Simulation summary

[GGA-PBEsol] HfZrTiN3(11-20) surface (P3m1, no. 156), 6.3 Å thin film: calculated band-gap energy = 0.00 eV